DFT results

- α-cristobalite SiO2(101) slab bearing 4.9 single silanols (≡Si-OH) per square nanometer of surface, band of the O-H stretch of OH bonded to In (2 modes per cell) at the reacting site before the step In-O-H* + HfCl4 → In-O-HfCl3* + HCl (earlier: InMe3 binds at O-H and loses Me as CH4, then H2O replaces the grafted group's Me with OH, releasing CH4 (twice)), 1.6 nm² cell: r2SCAN+rVV10 (remark: such values missed their lab check in r2SCAN+rVV10) harmonic wavenumber (intensity-weighted mean) 3808 cm-1, anharmonic wavenumber (Morse estimate) 3623 cm-1, harmonic wavenumber with D in place of H 2773 cm-1